First-principles data

1. GaAl₂InSb₄ [#82]: PBE0 (remark: doubtful: it includes the strain energy of another functional's geometry) ΔE_mix vs. I4̄2m InAl₃Sb₄ and I4̄2m InGa₃Sb₄ 1.826 meV atom⁻¹